compound & symmetry & system & functional & remark & shortest Si–Se separation, defect charge +1 [Å] & displacement of Si from the lattice site in charge state +1 [Å] & shortest Si–Se separation, defect charge 0 [Å] & displacement of Si from the lattice site in charge state 0 [Å] \\
\hline
MgZn3Se4 & P-43m & Si on Mg's site, an ordered alloy & r²SCAN & this charge state isn't settled & 2.48 & 0.01 & 2.46 & 1.54 \\